When hexagonal Gd2O3 (space group No. 164) (-4.5% axial strain along [1-100] at fixed cross-section) is calculated with rigid-ion Morse (force field), the energy difference ΔE with respect to the unstrained lattice is 16.54 meV per atom and the uniaxial stress (+ tensile, − compressive) is -8.286 GPa. We ran PBE on YScTa2O8 (space group No. 5) (under biaxial strain of +1% in the (001) plane) and found that its energy difference ΔE with respect to the unstrained lattice is 1.357 meV per atom and its mean biaxial stress (tension positive) is 2.126 GPa. We ran PET-OMat-S (machine-learned potential) on MgMnSeTe (space group Pm) (+2% uniaxial strain along [001]) and found that its energy difference ΔE with respect to the unstrained lattice is 2.080 meV per atom and its uniaxial stress (+ tensile, − compressive) is 1.469 GPa. We ran PBE on GeHfO4 (space group Cmmm) (-1.6% uniaxial strain along [001]) and found that its energy difference ΔE with respect to the unstrained lattice is 3.282 meV per atom and its uniaxial stress (+ tensile, − compressive) is -5.715 GPa. We ran RPBE on W2MoSi6 (space group No. 21) ((001) biaxial strain, ε∥ = +2%, ε⊥ = 0) and found that its energy difference ΔE with respect to the unstrained lattice is 15.51 meV per atom and its mean biaxial stress (tension positive) is 8.649 GPa. We ran vdW-DF-C09 on LaScB2O6 (space group R-3) (-0.75% uniaxial strain along [11-20]) and found that its energy difference ΔE with respect to the unstrained lattice is 0.065 meV per atom and its uniaxial stress (+ tensile, − compressive) is -1.052 GPa. We ran PBEsol on Nb3ZrO8 (space group No. 121) ((110) biaxial strain, ε∥ = +1.5%, ε⊥ = 0) and found that its energy difference ΔE with respect to the unstrained lattice is 3.980 meV per atom and its mean biaxial stress (tension positive) is 4.538 GPa. When InGaAsSb (space group No. 8) ((010) biaxial strain, ε∥ = +3%, ε⊥ = 0) is calculated with PBEsol, the energy difference ΔE with respect to the unstrained lattice is 19.51 meV per atom and the mean biaxial stress (tension positive) is 3.356 GPa. We ran PET-OMat-S (machine-learned potential) on Ti2C (space group Fd-3m) (+1% biaxial strain in the (001) plane, other dimensions held) and found that its energy difference ΔE with respect to the unstrained lattice is 2.440 meV per atom and its mean biaxial stress (tension positive) is 2.870 GPa. When Pt4GeSi3 (space group No. 6) (-1.6% axial strain in the [010] direction) is calculated with CHGNet 0.3.0 (machine-learned potential) (remark: doubtful: it relaxed to a cell whose proportions differ from the given one's by over 8%), the energy difference ΔE with respect to the unstrained lattice is -0.066 meV per atom and the uniaxial stress (+ tensile, − compressive) is -0.641 GPa. When K4PbI6 (space group No. 55) (+2% axial strain in the [001] direction) is calculated with SevenNet-l3i5 (machine-learned potential), the energy difference ΔE with respect to the unstrained lattice is 0.963 meV per atom and the uniaxial stress (+ tensile, − compressive) is 0.339 GPa. We ran PBE+D3(BJ) on Ga8TeSe7 (space group P3m1) (+0.5% uniaxial strain along [11-20]) and found that its energy difference ΔE with respect to the unstrained lattice is 0.126 meV per atom and its uniaxial stress (+ tensile, − compressive) is 0.404 GPa. When La2ScAlO6 (space group I4/m) (-0.8% biaxial strain in the (001) plane) is calculated with MACE-MPA-0 (machine-learned potential), the energy difference ΔE with respect to the unstrained lattice is 1.504 meV per atom and the mean biaxial stress (tension positive) is -2.500 GPa. When wurtzite SiGe (+1.2% axial strain in the [11-20] direction) is calculated with PET-OMAD-S (machine-learned potential), the energy difference ΔE with respect to the unstrained lattice is 1.041 meV per atom and the uniaxial stress (+ tensile, − compressive) is 1.340 GPa. When Ag3BO3 (space group No. 155) (-1.2% axial strain in the [0001] direction) is calculated with PBEsol, the energy difference ΔE with respect to the unstrained lattice is 0.386 meV per atom and the uniaxial stress (+ tensile, − compressive) is -0.624 GPa. We ran r2SCAN on PbIn2O4 (space group Ama2) (+0.75% shear strain between [001] and [010]) and found that its energy difference ΔE with respect to the unstrained lattice is 0.043 meV per atom and its shearing stress is 0.082 GPa. We ran rev-vdW-DF2 on Tl2GeCl3I3 (space group R3m) (+3% biaxial strain in the (0001) plane) and found that its energy difference ΔE with respect to the unstrained lattice is 4.337 meV per atom and its mean biaxial stress (tension positive) is 0.733 GPa. When SbSBr (space group No. 62) (under biaxial strain of +1.5% in the (001) plane) is calculated with PBE+D3(BJ), the energy difference ΔE with respect to the unstrained lattice is 1.501 meV per atom and the mean biaxial stress (tension positive) is 0.638 GPa. We ran GFN1-xTB (tight binding) on Ga5AlP5As (space group No. 8) (under biaxial strain of -1% in the (001) plane) and found that its energy difference ΔE with respect to the unstrained lattice is 1.587 meV per atom and its mean biaxial stress (tension positive) is -1.089 GPa. When RbBr (space group No. 221) (shear strain of +4.5% between the [001] and [110] directions) is calculated with PBE, the energy difference ΔE with respect to the unstrained lattice is 1.186 meV per atom and the shearing stress is 0.229 GPa. When 2H-ZnS (-2% axial strain in the [11-20] direction) is calculated with LDA, the energy difference ΔE with respect to the unstrained lattice is 2.300 meV per atom and the uniaxial stress (+ tensile, − compressive) is -1.940 GPa. When HfZr3N4 (space group C2/m) (+2.4% uniaxial strain along [010]) is calculated with SevenNet-0 (machine-learned potential), the energy difference ΔE with respect to the unstrained lattice is 4.978 meV per atom and the uniaxial stress (+ tensile, − compressive) is 5.507 GPa. We ran PET-OMAD-S (machine-learned potential) on a two-dimensional (2D) nanosheet of MgCdCl4 (+1.5% equibiaxial in-plane strain) and found that its energy difference ΔE with respect to the unstrained lattice is 2.306 meV per atom and its mean normal membrane stress (tension positive) is 0.599 N/m. When CsHgBr3 (space group Pm-3m) (-2% uniaxial strain along [111]) is calculated with PBEsol, the energy difference ΔE with respect to the unstrained lattice is 0.955 meV per atom and the uniaxial stress (+ tensile, − compressive) is -0.440 GPa. We ran PBE on α-cristobalite SiO2 (under biaxial strain of -1.2% in the (001) plane) and found that its energy difference ΔE with respect to the unstrained lattice is 1.320 meV per atom and its mean biaxial stress (tension positive) is -0.750 GPa. We ran LDA on Rb4NCl (space group No. 12) (under biaxial strain of -3.6% in the (001) plane) (remark: doubtful: it relaxed to a cell whose proportions differ from the given one's by over 8%) and found that its energy difference ΔE with respect to the unstrained lattice is 3.842 meV per atom and its mean biaxial stress (tension positive) is -0.457 GPa. We ran PBE on BaSrTi2O6 (space group No. 99) (+2.4% axial strain in the [100] direction) and found that its energy difference ΔE with respect to the unstrained lattice is 4.469 meV per atom and its uniaxial stress (+ tensile, − compressive) is 4.631 GPa. When Mn2Ni4InGa (space group R-3m) (-3.6% uniaxial strain along [1-100], other dimensions held) is calculated with PET-OMat-S (machine-learned potential), the energy difference ΔE with respect to the unstrained lattice is 14.30 meV per atom and the uniaxial stress (+ tensile, − compressive) is -10.38 GPa. When Ti3CrCN3 (space group Cm) (-3% uniaxial strain along [001], other dimensions held) is calculated with CHGNet 0.3.0 (machine-learned potential), the energy difference ΔE with respect to the unstrained lattice is 8.997 meV per atom and the uniaxial stress (+ tensile, − compressive) is -10.94 GPa. We ran PBE on AgCuAu2Sn2 (space group Cmcm) (-1.2% biaxial strain in the (001) plane) (remark: doubtful) and found that its energy difference ΔE with respect to the unstrained lattice is 2.452 meV per atom. When NiSb2 (space group Pnnm) (+1.6% biaxial strain in the (010) plane) is calculated with PET-MAD-S 1.6 (machine-learned potential), the energy difference ΔE with respect to the unstrained lattice is 4.929 meV per atom and the mean biaxial stress (tension positive) is 2.309 GPa. We ran PET-OMat-S (machine-learned potential) on CoNi2Si6 (space group No. 164) (under biaxial strain of -1.5% in the (0001) plane) and found that its energy difference ΔE with respect to the unstrained lattice is 4.296 meV per atom and its mean biaxial stress (tension positive) is -3.548 GPa.